Calculated properties

Calculations on Cs2Rb3AgSb2 (R-3m, No. 166) with r2SCAN+rVV10 yield a lowest phonon frequency ω_min across Γ (acoustic modes excluded) and the cell-doubling q-points in vdW-inclusive r2SCAN of 3 cm^-1. Calculations on NaCuTe (P-6m2, No. 187) (element: Na) with r2SCAN+rVV10 yield a lowest phonon frequency ω_min across Γ (acoustic modes excluded) and the cell-doubling q-points in vdW-inclusive r2SCAN of 23 cm^-1.